DFT results

## pyrite-type cobalt diselenide
PBE results
density of states within about 0.4 eV of the Fermi energy: 0.749 states/eV per atom

## Cd$_5$Pd$_5$Sr$_2$ (P$\bar{6}$m2), (0001) biaxial strain, ε = -1.2%
PBE results
density of states within about 0.4 eV of the Fermi energy: 0.410 states/eV per atom
strain energy per atom: 2.572 meV atom⁻¹
mean in-plane stress (negative in compression): -1.481 GPa

## MoW$_3$GeSi$_7$ (Imm2)
PBE+rVV10L results
density of states within about 0.4 eV of the Fermi energy: 0.137 states/eV per atom

## europium orthovanadate (EuVO$_4$) (I4$_1$/amd)
PBEsol results
remark: doubtful
density of states within about 0.4 eV of the Fermi energy: 0.829 states/eV per atom
spin polarization P close to the Fermi level: 99.93 %

## W5HfCN5 (P3m1)
PBE results
density of states within about 0.4 eV of the Fermi energy: 0.451 states/eV per atom

## ordered Hf$_{0.25}$Ti$_{0.75}$Si$_2$ (C222)
LDA results
density of states within about 0.4 eV of the Fermi energy: 0.341 states/eV per atom

## W3MoSi8 (C2/m)
r2SCAN results
density of states within about 0.4 eV of the Fermi energy: 0.096 states/eV per atom

## VNb2TaSe8 (Cmmm)
r2SCAN results
density of states within about 0.4 eV of the Fermi energy: 0.511 states/eV per atom
spin polarization P close to the Fermi level: 28.86 %
largest local spin magnetic moment μ$_{spin}$: 2.004 Bohr magnetons

## YMg$_4$Ca (P$\bar{6}$m2), (0001) biaxial strain, ε = +1.6%
r2SCAN results
density of states within about 0.4 eV of the Fermi energy: 0.723 states/eV per atom

## Ni$_2$ZnO$_4$ spinel, magnetic ordering: ferromagnetic
LDA results
density of states within about 0.4 eV of the Fermi energy: 0.621 states/eV per atom
spin polarization P close to the Fermi level: 60.50 %
largest local spin magnetic moment μ$_{spin}$: 0.658 Bohr magnetons

## CPb$_3$ (Pm)
LDA results
density of states within about 0.4 eV of the Fermi energy: 0.398 states/eV per atom

## ordered Sn$_{0.25}$Si$_{0.25}$Ge$_{0.5}$ (P3m1), ordering with P3m1 symmetry, 100% of pairs unlike
r2SCAN results
density of states within about 0.4 eV of the Fermi energy: 0.075 states/eV per atom

## PdSe2 (Pa-3), -2% uniaxial strain along [111]
SCAN results
density of states within about 0.4 eV of the Fermi energy: 0.534 states/eV per atom

## Sn5Ge (Cm)
PBE results
density of states within about 0.4 eV of the Fermi energy: 0.124 states/eV per atom

## VWO$_4$ (Cmmm), uniaxially strained by -3% along [100]
PBE results
density of states within about 0.4 eV of the Fermi energy: 0.557 states/eV per atom
largest local spin magnetic moment μ$_{spin}$: 1.089 Bohr magnetons

## HgY$_2$P$_2$Br$_2$ (R3m)
LDA results
remark: doubtful
density of states within about 0.4 eV of the Fermi energy: 0.146 states/eV per atom